{"formula": "gas-phase reaction MoOF4 + Si(NH2)(OSiH3)3 → Mo(OSi(OSiH3)3)(NH2)F4", "case": "second reactant: a molecular model of an amino group on oxide; surface modeled: silicon oxynitride", "xc": "transition-state theory with Eckart tunneling on PW6B95-D3(BJ)//ωB97X-D3(BJ)", "remark": "not checked against measurements", "log10 of the rate constant in cm³ molecule⁻¹ s⁻¹ (100 °C, high-pressure limit)": -28.4, "log10 of the rate constant in cm³ molecule⁻¹ s⁻¹ (200 °C, high-pressure limit)": -25.9, "log10 of the rate constant in cm³ molecule⁻¹ s⁻¹ (300 °C, high-pressure limit)": -24.3, "log10 of the rate constant in cm³ molecule⁻¹ s⁻¹ (400 °C, high-pressure limit)": -23.1}
{"formula": "gas-phase reaction BCl(OH)2 → BCl(OH) + OH", "xc": "a collision-limit estimate on CCSD(T)//PBE0-D3(BJ)", "remark": "not checked against measurements", "log10 of an upper bound on the high-pressure rate constant in s⁻¹ (200 °C)": -48.7, "log10 of an upper bound on the high-pressure rate constant in s⁻¹ (300 °C)": -36.9, "log10 of an upper bound on the high-pressure rate constant in s⁻¹ (400 °C)": -28.6}
{"formula": "the reaction NH2* → NH* + H* on Si-terminated PtSi(011) (axes b < a < c)", "xc": "RPBE//rev-vdW-DF2", "remark": "not checked against measurements; the surface itself rearranges", "reaction energy (each species adsorbed separately) [eV]": 0.81}
{"formula": "In-Ga-Zn oxide (amorphous, 3:1:1 metal atomic ratio)", "case": "Zn atom (neighbours O at 1.88, 1.96 and 1.97 Å; H at 1.68 Å; nearest metal Zn at 2.88 Å; 1.68 Å from the defect) at an O vacancy holding two H (charge 0; as two H on metals; the missing O was bonded to 3 In; nearest metals In at 2.0 Å, In at 2.2 Å, In at 2.5 Å, Zn at 2.6 Å and In at 3.6 Å)", "xc": "LAK on r2SCAN geometries", "remark": "such values missed their lab check; a learned potential made the glass", "quadrupole coupling C_Q of ⁶⁷Zn [MHz]": 15.7, "field-gradient asymmetry η": 0.61}
{"formula": "hexagonal molybdenum phosphide (MoP)", "sg": "P-6m2", "case": "Co dissolved, rich conditions defined by equilibrium with the elemental solids or by vacancy formation energies falling to zero, other intermetallic or compound phases disregarded", "xc": "PBEsol on r2SCAN geometries", "remark": "not checked against measurements", "equilibrium activation energy of diffusion as an interstitial, from its most stable site (Mo-rich) [eV]": 2.63, "equilibrium activation energy of diffusion as an interstitial, from its most stable site (P-rich) [eV]": 4.16}
{"formula": "amorphous InGaZnO4", "case": "Ga atom (bonded to 5 O; 3.68 Å from the defect) at an O vacancy (charge +2; the missing O was bonded to 2 In and 1 Zn; nearest metals Zn at 2.1 Å, In at 2.2 Å, In at 2.4 Å, Ga at 3.1 Å and Ga at 3.4 Å)", "xc": "r²SCAN", "remark": "such values missed their lab check; a learned potential made the glass", "quadrupole coupling C_Q of ⁷¹Ga [MHz]": 15.6, "field-gradient asymmetry η": 0.05}
{"formula": "cubic carbon (C)", "sg": "Fd-3m", "case": "C-site Ga at the (111) ISF, net charge -1 e", "xc": "r2SCAN (VASP)", "remark": "not checked against measurements", "segregation energy (on the site nearest the fault plane, negative if bound) [eV]": -0.610}
{"formula": "gaseous TaO2Cl", "case": "name: chlorodioxotantalum", "xc": "B2GP-PLYP-D3(BJ)//ωB97X-D3(BJ)", "remark": "not checked against measurements; spin-contaminated", "vertical ionization energy [eV]": 11.08}
{"formula": "pristine Cu(111)", "case": "HCOOH adsorbed, slab cell with a surface area of 0.88 nm²", "xc": "transition-state theory on rev-vdW-DF2//r2SCAN+rVV10", "remark": "this method missed its lab check on desorption", "Arrhenius activation energy of molecular desorption (250 °C) [eV]": 0.32, "log10 of the rate constant of molecular desorption in s⁻¹ (150 °C)": 12.1, "log10 of the rate constant of molecular desorption in s⁻¹ (250 °C)": 12.8}
{"formula": "bare Ru(0001)", "case": "one impact of a neutral 35 eV Ar atom, incident along the normal, aimed at a point 0.1 Å from the middle of the widest gap between the top atoms, on a line that passes 1.46 Å from Ru at the top and 1.58 Å from Ru at the top, slab at 0 K, depths below the host's highest atom, negative above it", "xc": "r2SCAN molecular dynamics", "remark": "one trajectory, not a mean", "kinetic energy of the slab (at 1 fs) [eV]": 0.00, "kinetic energy of the slab (at 6 fs) [eV]": 0.00, "kinetic energy of the slab (at 11 fs) [eV]": 0.00, "kinetic energy of the slab (at 16.1 fs) [eV]": 0.01, "kinetic energy of the slab (at 21.3 fs) [eV]": 0.08, "kinetic energy of the slab (at 27.5 fs) [eV]": 1.68}
{"formula": "hexagonal CaSnZn", "sg": "P63mc", "case": "cell and coordinates from the r²SCAN meta-GGA", "xc": "LAK + Boltzmann transport with a constant relaxation time", "remark": "the same calculation in r2SCAN missed its lab check on Hall coefficients for a constant mean free path; the mean Hall coefficient's sign depends on the scattering that is assumed", "ordinary weak-field Hall coefficient at 295 K (negative if electron-like) (field along a) [×10⁻¹⁰ m³/C]": 73.1, "ordinary weak-field Hall coefficient at 295 K (negative if electron-like) (field along c) [×10⁻¹⁰ m³/C]": 42.9, "ordinary weak-field Hall coefficient at 295 K (negative if electron-like) (averaged over directions) [×10⁻¹⁰ m³/C]": 63.1}
{"formula": "gas-phase DEA reaction TiH2F2 + e⁻ → TiH2F⁻ + F", "xc": "B2GP-PLYP-D3(BJ)//ωB97X-D3(BJ)", "remark": "not checked against measurements", "thermochemical threshold energy at 0 K [eV]": 5.03}